{"compound": "surface reaction CH3CH_ads → CH2CH_ads + H_ads on single-crystal Ru(0001)", "method": "r2SCAN+rVV10//rev-vdW-DF2", "remark": "the same calculation in rev-vdW-DF2 missed its lab check", "activation barrier relative to the adsorbed reactant [eV]": 0.26}
{"compound": "Mo at the [1-10]-tilt Σ11 (113) symmetric grain boundary in fcc Ir", "system": "on Ir sites, solute coverage 1.17 atoms/nm²", "method": "PBEsol + Landauer transport", "remark": "the same calculation in r2SCAN missed its lab check on pure metals' clean boundaries; the solute hardly binds there; the solute's site lies off the boundary plane; may not be converged", "change in specific resistance relative to the clean grain boundary [fΩ m²]": 0.057, "RA [fΩ m²]": 0.335, "R̄ [%]": 40.8, "area-normalized Landauer conductance [×10¹⁵ S/m²]": 1.215}
{"compound": "the gas-phase ion-pair formation e⁻ + TeBr(NH2) → TeBr⁺ + NH2⁻ + e⁻", "method": "ωB97M-V//ωB97X-D3(BJ)", "remark": "not checked against measurements", "minimum energy thermochemically required for the reaction at 0 K [eV]": 10.32}
{"compound": "quartz (silicon(IV) oxide)", "space_group": "P3_221", "system": "nitrogen-magnesium pair (N_O–Mg_Si), charge +1, spin 1, about C1 symmetry, nucleus: Si with 4 O at 1.59 to 1.83 Å, 2.92 Å from the atom with the most spin", "method": "r2SCAN on HSE06 geometries", "net unpaired spin inside the atomic Voronoi polyhedron [electrons]": 0.021}
{"compound": "substrate-free Hf0.5Zr0.5O2 film with a thickness of 6 cation layers, cut parallel to the (111) plane of the polar Pca21 crystal", "system": "clean slab, c as the polar axis, Hf layers alternating with Zr layers", "method": "r2SCAN+rVV10", "remark": "not checked against measurements; includes the effect of the field from its faces' net charge", "surface excess energy per unit area relative to the parent crystal, averaged over both sides [J/m2]": 1.694, "E_rel (reference: bulk monoclinic P21/c) [meV per cation]": 438.6}
{"compound": "Ta-terminated rock-salt TaN(111) / CsCl-type RuAl(110) junction", "system": "stack order bottom → top, 12:8 coincidence-lattice match, strained by at most 2.2%, twist angle 8° between consecutive crystals' close-packed rows", "method": "r²SCAN", "remark": "this method missed its lab check; an idealized interface; it has moments that may be an artifact", "work of adhesion (WoA) at the bottom TaN/top RuAl interface [J/m2]": 5.17}
{"compound": "the aqueous oxidation of the Si-H bond of SiF3-H by H2O2", "system": "3 further explicit waters, etchant at 1 mol/L, multistep oxidation", "method": "LC-ωPBE-D3(BJ)/SMD//B3LYP-D4", "remark": "this method missed its lab check; no saddle was found, so a constrained structure stands in for it; in ωB97M-V/SMD it lies below a neighboring minimum, so is no barrier from that side", "ΔG_TS1 referenced to the separate reactants (Si–O bond making and H transfer, T = 25 °C) [kJ/mol]": 28.2}
{"compound": "adlayer of Cp on Ru/Si-terminated CsCl-type RuSi(110)", "system": "surface cell area 1.7 nm²", "method": "RPBE//rev-vdW-DF2", "remark": "not checked against measurements", "adlayer formation energy per adsorbate at 0.6/nm², with gaseous CH4 and H2 as reference states [eV]": 6.88, "adlayer formation energy per adsorbate at 1.2/nm², with gaseous CH4 and H2 as reference states [eV]": 6.89, "adlayer formation energy per adsorbate at 1.8/nm², with gaseous CH4 and H2 as reference states [eV]": 6.99, "adlayer formation energy per adsorbate at 2.4/nm², with gaseous CH4 and H2 as reference states [eV]": 7.13, "adlayer formation energy per adsorbate at 2.9/nm², with gaseous CH4 and H2 as reference states [eV]": 7.24, "adlayer formation energy per adsorbate at 3.5/nm², with gaseous CH4 and H2 as reference states [eV]": 7.37}
{"compound": "free pair of neutral arsenic and antimony atoms", "system": "lowest electronic state found, classical scattering, repulsive part of the potential, As projectile on a stationary Sb target, lab-frame energy", "method": "scalar-relativistic r2SCAN", "remark": "not checked against measurements", "nuclear stopping cross section at 162 eV [eV Å²]": 362, "nuclear stopping cross section at 485 eV [eV Å²]": 691, "nuclear stopping cross section at 1615 eV [eV Å²]": 1290, "nuclear stopping cross section at 4846 eV [eV Å²]": 2020}
{"compound": "GeSi3", "space_group": "P-4m2", "system": "silicon-site phosphorus, at the 1c position of the ordered alloy, a site surrounded by 4 Si at 2.36 Å on average, with chemical potentials set to their elemental values", "method": "rev-vdW-DF2 with HSE06 band edges", "remark": "not checked against measurements", "formation energy with the Fermi level at midgap [eV]": 0.00, "lowest-formation-energy charge state at midgap [e]": 1}
{"compound": "diamond cubic elemental silicon", "space_group": "Fd-3m", "system": "nitrogen-carbon pair (N_i–C_Si), charge -1, Cs symmetry, local vibrational mode: the 4th highest of 5", "method": "r²SCAN", "proportion of the vibrational mode's kinetic energy localised on the carbon of the defect": 0.78, "kinetic energy distribution (KED) fraction for one silicon atom 1.63 Å from the defect's nitrogen": 0.11, "kinetic energy distribution (KED) fraction for one silicon atom 1.94 Å from the defect's carbon": 0.04, "mode KE fraction on one Si at 2.02 Å from defect C (higher of 2 values)": 0.02, "kinetic energy fraction of the mode localized on the smaller contributor of the 2 Si neighbors at 2.02 Å from the defect C": 0.02, "tilt of the defect C atom's oscillation direction away from ⟨100⟩ [degrees]": 21}
{"compound": "the gas-phase dissociation Hf(NEtMe)3⁺ (rearranged) → Hf(NEtMe)2 + NEtMe⁺ (rearranged)", "method": "ωB97M-V//ωB97X-D3(BJ)", "remark": "not checked against measurements", "0 K dissociation energy [eV]": 4.16}
{"compound": "Al(CH3)2* fragmentation step giving Al(CH3)* + CH3* on an Rh(211) slab", "method": "harmonic transition-state theory on optB88-vdW//rev-vdW-DF2", "remark": "the same calculation in rev-vdW-DF2 missed its lab check on barriers", "log10 k_f(200 °C) in s⁻¹": 12.6, "log10 k_f(300 °C) in s⁻¹": 12.6, "log10 k_f(400 °C) in s⁻¹": 12.6, "base-10 logarithm of the per-site reverse rate constant in s⁻¹ at 300 °C and unit coverages": 5.5}
{"compound": "molybdenum", "space_group": "Im-3m", "system": "hydrogen atoms inserted at random interstitial positions, 12.0 defects per 100 lattice sites, static lattice, directionally averaged", "method": "r2SCAN + Kubo-Greenwood on PBEsol geometries", "remark": "not checked against measurements", "ρ_0 [μΩ cm]": 9.7, "concentration-normalised residual resistivity of the defects [μΩ cm per % of sites]": 0.81}
{"compound": "otherwise H-terminated Si(001)-(2×1)", "system": "reaction SiHCl3(g) → SiHCl2* + Cl* (dissociative adsorption; SiHCl2 goes to the Si atom and Cl to the Ga atom) at the two atoms of one dimer (bare Si and bare Ga), 2.36 nm² surface cell", "method": "HSE06-D3(BJ)//r2SCAN+rVV10 with a ωB97M-V cluster correction", "remark": "not checked against measurements", "precursor-state adsorption energy before reaction (negative = bound) [eV]": -0.52}
{"compound": "interstitial O at the Σ7 (321)[-111] symmetric tilt grain boundary in CsCl-type NiAl", "system": "one solute atom per 0.92 nm²", "method": "RPBE", "remark": "not checked against measurements", "Rice-Wang change in work of separation per solute atom, solute at its most stable site on either fracture surface (negative if embrittling) [eV]": -1.47}